[r2SCAN+rVV10] coincidence interface of NiAl(110) with two sheets of graphene, near-coincidence match of 9:20 surface cells, in-plane rotation 30°, misfit accommodated by straining graphene 0.8% and -1.2% (remark: not checked against measurements; an idealized interface): work of cleavage in NiAl, interfacial layer retained at the interface = 4.08 J m-2
[r2SCAN+rVV10] coincidence interface of NiAl(110) with Al-terminated α-Al2O3(0001), domain-matched at 8:5 surface unit cells, 0° twist, Al2O3 carrying strains of -1.8% and -3.7% (remark: not checked against measurements; an idealized interface; the partner is strained, as a thick film wouldn't be; a lower structure may exist; the conductor's atoms have changed the termination): work of cleavage in NiAl, interfacial layer retained at the interface = 3.85 J m-2